Computed values

Crystal; Symmetry; Functional; Remark; Result
chalcopyrite CdSnP2; I-42d; DFT-r2SCAN; -; "CBM shift per unit temperature at 300 K excluding lattice expansion -0.13 meV/K; CBM ZPR (fixed lattice) -21 meV; conduction band edge shift at 300 K (fixed lattice) -49 meV"
Ca2SnO4; No. 55; DFT-r2SCAN; -; "CBM shift per unit temperature at 300 K excluding lattice expansion -0.23 meV/K; CBM ZPR (fixed lattice) -153 meV; conduction band edge shift at 300 K (fixed lattice) -187 meV"
Cs3NiF7; No. 127; DFT-r2SCAN; "The zero-point shift is larger than 1.5 eV, far beyond any that we have tested, so it's doubtful; By 300 K the gap moves by over half of itself, which is too much for a theory of second order"; "CBM shift per unit temperature at 300 K excluding lattice expansion -0.52 meV/K; CBM ZPR (fixed lattice) -1263 meV; conduction band edge shift at 300 K (fixed lattice) -1383 meV"
BaSr2O3; No. 164; DFT-r2SCAN; -; "VBM shift per unit temperature at 300 K excluding lattice expansion 0.42 meV/K; ZPR_v at fixed lattice constants 241 meV; valence band edge shift at 300 K (fixed lattice) 306 meV"
In3AlN4; No. 8; DFT-r2SCAN; -; "CBM shift per unit temperature at 300 K excluding lattice expansion -0.09 meV/K; CBM ZPR (fixed lattice) -43 meV; conduction band edge shift at 300 K (fixed lattice) -59 meV"
CdGaSbTe; R3m; DFT-r2SCAN; -; "VBM shift per unit temperature at 300 K excluding lattice expansion 0.12 meV/K; ZPR_v at fixed lattice constants 15 meV; valence band edge shift at 300 K (fixed lattice) 43 meV"
K2PdBr4; P4/mmm; DFT-r2SCAN; -; "CBM shift per unit temperature at 300 K excluding lattice expansion -0.55 meV/K; CBM ZPR (fixed lattice) -84 meV; conduction band edge shift at 300 K (fixed lattice) -206 meV"
BeAs2; C2/c; DFT-r2SCAN; -; "CBM shift per unit temperature at 300 K excluding lattice expansion -0.10 meV/K; CBM ZPR (fixed lattice) -26 meV; conduction band edge shift at 300 K (fixed lattice) -45 meV"
hexagonal ZnS; -; DFT-r2SCAN; -; "CBM shift per unit temperature at 300 K excluding lattice expansion -0.28 meV/K; CBM ZPR (fixed lattice) -50 meV; conduction band edge shift at 300 K (fixed lattice) -108 meV"
SnS2; No. 227; DFT-r2SCAN; -; "CBM shift per unit temperature at 300 K excluding lattice expansion -0.17 meV/K; CBM ZPR (fixed lattice) -51 meV; conduction band edge shift at 300 K (fixed lattice) -81 meV"
HfSe3; P21/m; DFT-r2SCAN; -; "VBM shift per unit temperature at 300 K excluding lattice expansion 0.15 meV/K; ZPR_v at fixed lattice constants 25 meV; valence band edge shift at 300 K (fixed lattice) 58 meV"
CuAl5Se8; No. 5; DFT-r2SCAN; -; "CBM shift per unit temperature at 300 K excluding lattice expansion -0.29 meV/K; CBM ZPR (fixed lattice) -52 meV; conduction band edge shift at 300 K (fixed lattice) -112 meV"
HfO2; No. 29; DFT-r2SCAN; -; "VBM shift per unit temperature at 300 K excluding lattice expansion 0.39 meV/K; ZPR_v at fixed lattice constants 256 meV; valence band edge shift at 300 K (fixed lattice) 318 meV"
Hf3ZrO8; No. 121; DFT-r2SCAN; -; "CBM shift per unit temperature at 300 K excluding lattice expansion -0.12 meV/K; CBM ZPR (fixed lattice) -194 meV; conduction band edge shift at 300 K (fixed lattice) -205 meV"
Ba2AlSbO6; No. 225; DFT-r2SCAN; -; "CBM shift per unit temperature at 300 K excluding lattice expansion -0.12 meV/K; CBM ZPR (fixed lattice) -126 meV; conduction band edge shift at 300 K (fixed lattice) -138 meV"
La3CuSnSe7; P63; DFT-r2SCAN; -; "VBM shift per unit temperature at 300 K excluding lattice expansion 0.25 meV/K; ZPR_v at fixed lattice constants 45 meV; valence band edge shift at 300 K (fixed lattice) 97 meV"
BiSiTe3; P-31m; DFT-r2SCAN; -; "VBM shift per unit temperature at 300 K excluding lattice expansion 0.03 meV/K; ZPR_v at fixed lattice constants 16 meV; valence band edge shift at 300 K (fixed lattice) 22 meV"
InAlP2; No. 122; DFT-r2SCAN; -; "VBM shift per unit temperature at 300 K excluding lattice expansion 0.17 meV/K; ZPR_v at fixed lattice constants 41 meV; valence band edge shift at 300 K (fixed lattice) 75 meV"
PtGeSe; Pca21; DFT-r2SCAN; -; "CBM shift per unit temperature at 300 K excluding lattice expansion -0.09 meV/K; CBM ZPR (fixed lattice) -13 meV; conduction band edge shift at 300 K (fixed lattice) -33 meV"
AgIn5Te4Se4; No. 111; DFT-r2SCAN; By 300 K the gap moves by over half of itself, which is too much for a theory of second order; "CBM shift per unit temperature at 300 K excluding lattice expansion -0.21 meV/K; CBM ZPR (fixed lattice) -21 meV; conduction band edge shift at 300 K (fixed lattice) -73 meV"
orthorhombic inverse perovskite Sr3SiO; -; DFT-r2SCAN; -; "CBM shift per unit temperature at 300 K excluding lattice expansion 0.00 meV/K; CBM ZPR (fixed lattice) -18 meV; conduction band edge shift at 300 K (fixed lattice) -15 meV"
ZnTa2O6; No. 136; DFT-r2SCAN; -; "CBM shift per unit temperature at 300 K excluding lattice expansion -0.13 meV/K; CBM ZPR (fixed lattice) -222 meV; conduction band edge shift at 300 K (fixed lattice) -216 meV"
low-temperature argyrodite Cu8GeS6; -; DFT-r2SCAN; -; "CBM shift per unit temperature at 300 K excluding lattice expansion -0.17 meV/K; CBM ZPR (fixed lattice) -48 meV; conduction band edge shift at 300 K (fixed lattice) -76 meV"
half-Heusler TiPtSn; F-43m; DFT-r2SCAN; -; "CBM shift per unit temperature at 300 K excluding lattice expansion -0.08 meV/K; CBM ZPR (fixed lattice) -12 meV; conduction band edge shift at 300 K (fixed lattice) -31 meV"
InPSe3S; P1; DFT-r2SCAN; -; "VBM shift per unit temperature at 300 K excluding lattice expansion 0.28 meV/K; ZPR_v at fixed lattice constants 45 meV; valence band edge shift at 300 K (fixed lattice) 108 meV"
M'-YTaO4; -; DFT-r2SCAN; -; "CBM shift per unit temperature at 300 K excluding lattice expansion -0.27 meV/K; CBM ZPR (fixed lattice) -263 meV; conduction band edge shift at 300 K (fixed lattice) -302 meV"
PtIn6Ga2O8; Fm-3m; DFT-r2SCAN; -; "CBM shift per unit temperature at 300 K excluding lattice expansion -0.09 meV/K; CBM ZPR (fixed lattice) -57 meV; conduction band edge shift at 300 K (fixed lattice) -70 meV"
α-BaZn2As2; Pnma; DFT-r2SCAN; -; "CBM shift per unit temperature at 300 K excluding lattice expansion -0.10 meV/K; CBM ZPR (fixed lattice) -20 meV; conduction band edge shift at 300 K (fixed lattice) -43 meV"
half-Heusler LiCdAs; -; DFT-r2SCAN; -; "CBM shift per unit temperature at 300 K excluding lattice expansion -0.05 meV/K; CBM ZPR (fixed lattice) -19 meV; conduction band edge shift at 300 K (fixed lattice) -26 meV"
Ba(PF6)F; No. 2; DFT-r2SCAN; -; "CBM shift per unit temperature at 300 K excluding lattice expansion -0.99 meV/K; CBM ZPR (fixed lattice) -364 meV; conduction band edge shift at 300 K (fixed lattice) -569 meV"
InAl3P4; No. 215; DFT-r2SCAN; -; "VBM shift per unit temperature at 300 K excluding lattice expansion 0.19 meV/K; ZPR_v at fixed lattice constants 51 meV; valence band edge shift at 300 K (fixed lattice) 88 meV"
LiSr3NbO6; R-3c; DFT-r2SCAN; -; "CBM shift per unit temperature at 300 K excluding lattice expansion -0.32 meV/K; CBM ZPR (fixed lattice) -263 meV; conduction band edge shift at 300 K (fixed lattice) -310 meV"